DFT results

When a sheet of PtS2 (P-3m1) (4 layers) is calculated with LDA, the E_vac − E_CBM is 5.11 eV.